Computed values

KCuP$_2$Se$_5$ [No. 14] by r²SCAN+rVV10 → band centre from the valence band top (filled shells, Se 4p) -2.99 eV